At the r²SCAN level, Ti6RhGa (Pm-3) shows a volume per atom of 16 Å3/atom. At the r²SCAN level, a (10-12) slab of hexagonal Mo$_3$W$_3$Zr$_4$Si$_2$ (P-6m2) shows a surface energy γ of 2.6 J m-2. According to r²SCAN, orthorhombic Pd$_3$AsS$_5$ (P2$_1$2$_1$2$_1$) has a ρ of 5.55 g/cc, an energy above the convex hull of competing phases of 42 meV per atom, a cohesive energy per atom of 3.65 eV atom⁻¹ and a density of states at the Fermi energy of 0.25 per eV per atom. At the r²SCAN level, 1T-ZrS$_2$ (P-3m1) shows a ρ of 3.58 g/cc and a cohesive energy per atom of 5.66 eV atom⁻¹. Experimentally, ZrS2 (P-3m1) has a density of 3.87 g/cm³ (hexagonal) and a cohesive energy of 5.98 eV per atom (heats of formation). At the r²SCAN level, rhombohedral Bi$_2$Zr$_3$N$_2$ (R-3m) shows a volume per atom of 19 Å3/atom. According to r²SCAN, a (111) slab of tetragonal Ni$_4$Fe$_2$MnTiSb$_4$ (P-42m) has a surface energy γ of 1.4 J m-2. At the r²SCAN level, hexagonal Y$_3$NaC$_2$ (P6$_3$/mmc) shows an average surface energy of the equilibrium crystal shape of 0.66 J m-2, a proportion of the equilibrium particle surface occupied by the dominant facet type of 52 %, a flatness of the minimum-surface-energy crystal shape of 2.24, an elongation of the equilibrium morphology of 1, a sphericity of the Wulff shape of 0.80 and an energy of formation of a 5 nm nanocrystal of -0.190 eV atom⁻¹. At the r²SCAN level, orthorhombic Os$_4$RuFe$_3$ (Amm2) shows a net spin moment of 0.0 μB/atom.